Compound, Symmetry, Case, Method, Remark, Result, measured
VZnHgGa, "Pmmm, No. 47", -, HSE06, -, mean atomic volume 15.7 Å³/atom, -
α-quartz SiO2, P3221, "Li substituting for Si, 16.7% Li", PBEsol, -, net magnetic moment of the simulation cell (spin only) 3 μ_B; maximum site-projected spin moment 0.610 μ_B, -
Sc₂InN(101̄0), "P6₃/mmc, No. 194", film thickness 11.2 Å, r2SCAN, -, computed band gap Eg 0.00 eV, -
Y₆Al₂O, "Fm3̄m, No. 225", -, MACE-MPA-0 (machine-learned potential), -, heat of formation -0.83 eV atom⁻¹, -
Nb₈Fe(001), "Fmmm, No. 69", film thickness 6.8 Å, HSEsol, doubtful: it includes the strain energy of another functional's geometry, γ_surf 2.31 J/m^2, -
SrScCuTe₃(010), "P2₁/m, No. 11", film thickness 10.5 Å, PBEsol, -, γ_surf 0.63 J/m^2, -
ZrRuNiIn(110), "F4̄3m, No. 216", film thickness 9.0 Å, HSE06, -, DOS near EF (about ±0.2 eV) 0.395 states/eV per atom, -
V(001), "Pm3̄n, No. 223", film thickness 11.2 Å, LDA, -, workfunction 4.49 eV, V (Im-3m): work function 4.11 eV (mean of literature values)